HSE06 predicts that rhombohedral FrRb₂Ag₃As₂ in R-3m, #166 has a density ρ of 5.611 g/cc, a mean nearest-neighbour (NN) spacing of 2.988 Å, a lattice parameter a of 6.353 Å, a lattice parameter c of 22.04 Å and an avg. NN distance at the As site (3 neighbors) of 2.551 Å.
r2SCAN predicts that In2GaBSb4 in Pmm2 has a density ρ of 5.734 g/cc, a mean nearest-neighbour (NN) spacing of 2.535 Å, a lattice parameter a of 4.290 Å, a cell parameter along the b axis of 8.607 Å, a lattice parameter c of 6.254 Å and a mean first-shell distance ⟨R⟩ for the Sb site of 2.553 Å.